First-principles data

| formula | case | functional | remark | proportion of the band due to the named motion [%] |
|---|---|---|---|---|
| hydroxylated wurtzite ZnO(0001) surface at a bridging OH coverage of 5.6 nm⁻² | band of the torsion of OH bonded to Zn (one mode per cell) at the reacting site after the step O-H* + HfCl4 → O-HfCl3* + HCl, 1.1 nm² supercell | r2SCAN+rVV10 | the slab has an unscreened polarization field; the product may have lower forms; less sure, as it couples to atoms that were held | 74 |
| Si(100)-(2×1), with one H on each dimer atom | band of the symmetric Si-O stretch of O bonded to C and Si (mixed with the Si-C stretch of CH2 bonded to C and Si; one mode per cell) at the reacting site after the step Si-H* + Si(nPr)(OMe)3 → Si-Si(nPr)(OMe)2* + MeOH, 1.2 nm² cell | r2SCAN+rVV10 | the product may have lower forms | 47 |
| alpha-cristobalite SiO2 (101) surface carrying 4.9 × 10¹⁴ single silanols/cm² | band of the torsion of OH bonded to Si (mixed with the bend of OH bonded to Hf; one mode per cell) at the reacting site after the step O-HfI3* + H2O → O-HfI2(OH)* + HI (earlier: HfI4 binds at O-H and loses I as HI), 1.6 nm² supercell | r2SCAN+rVV10 | the product may have lower forms; less sure, as it couples to atoms that were held | 38 |
| amorphous HfO2 with 6.7 OH/nm² | band of the torsion of OH bonded to Hf (one mode per cell) at the reacting site before the step O-H* + MoO2Cl2 → O-MoO2Cl* + HCl, 1.2 nm² supercell | r2SCAN+rVV10 | one small patch, and a learned potential made the glass | 79 |
| clean Cu(111) | band of the skeletal bend at CH bonded to two C and Ru (mixed with the antisymmetric Ru-C stretch of CH bonded to two C and Ru; 2 modes per cell) at the reacting site after the step RuCp2 → Ru(C5H5)* + C5H5*, 0.9 nm² supercell | r2SCAN+rVV10 | the product may have lower forms | 66 |
| clean Mo(110) | band of the rock of CH2 bonded to C and Ru (mixed with the rock of CH3 bonded to C; the lower in wavenumber of 2 such; one mode per cell) at the reacting site after the step Ru(dmbd)(CO)3 → Ru(dmbd)(CO)2* + CO* (dmbd = 2,3-dimethylbutadiene), 1.1 nm² supercell | r2SCAN+rVV10 | the product may have lower forms | 40 |
| amorphous Si3N4 with 4.3 NH2/nm² and 4.3 NH/nm² | band of the rock of NH2 bonded to Si (the lower in wavenumber of 2 such; one mode per cell) at the reacting site after the step N-H* + HfCl4 → N-HfCl3* + HCl, 1.2 nm² supercell | r2SCAN+rVV10 | one small patch, and a learned potential made the glass; the product may have lower forms | 44 |